Computed values

| compound | case | theory | remark | change in mean BE(O 1s) − mean BE(In 3d) vs. crystalline In2O3 [eV] | Δ(ΔBE) vs. crystalline β-Ga2O3 (mean O 1s BE minus mean Ga 2p BE) [eV] | change in mean BE(O 1s) − mean BE(Zn 2p) vs. crystalline ZnO [eV] |
|---|---|---|---|---|---|---|
| amorphous InGaZnO4 (cooled at 3 K/ps) | defect-free, quenched sample 7 | r2SCAN ΔSCF | such values missed their lab check; a learned potential made the glass | 0.12 | -0.17 | -0.23 |
| In-Ga-Zn oxide (amorphous, 1:3:6 metal atomic ratio) | defect-free, quenched sample 1 | r2SCAN ΔSCF | such values missed their lab check; a learned potential made the glass | 0.07 | -0.23 | -0.22 |
| amorphous In-Ga-Zn oxide (In:Ga:Zn = 1:1:2) | defect-free, quenched sample 3 | r2SCAN ΔSCF | such values missed their lab check; a learned potential made the glass | 0.15 | -0.25 | -0.37 |
| amorphous In-Ga-Zn oxide (In:Ga:Zn = 4:1:1) | defect-free, quenched sample 1 | HSE06 ΔSCF on r2SCAN geometries | such values missed their lab check; a learned potential made the glass | -0.03 | -0.41 | -0.48 |
| amorphous In-Ga-Zn oxide (In:Ga:Zn = 3:1:2) | defect-free, quenched sample 7 | HSE06 ΔSCF on r2SCAN geometries | such values missed their lab check; a learned potential made the glass | -0.03 | -0.46 | -0.39 |